DFT results

HSE06 on r2SCAN+rVV10 geometries run on a free-standing (001) film of 6 cation layers cut from monoclinic (P21/c) Hf0.5Zr0.5O2, Hf and Zr in alternate planes, with 4 H2O taken up on each face per 27 Å² cell (remark: not checked against measurements; some molecules are loosely bound and turn easily; sensitive to the arrangement of H) finished: abs(E_vac(top face) − E_vac(bottom face)) = 0.17 eV, ionisation energy minus that of the adsorbate-free film (taken from the bulk valence band edge, mean of both sides) = -0.87 eV
B3LYP-D4/C-PCM with no outer waters run on aqueous [Hg(NH2OH)(OH)(H2O)2]⁺, distorted seesaw, singlet, ligand bound by 1 amine N, protonated at O on N; ligand, in any protonation state: hydroxylamine finished: distance from the most positive H to its bonded O atom = 0.976 Å, ZPE = 266.5 kJ mol⁻¹, number of atoms coordinated to Hg = 4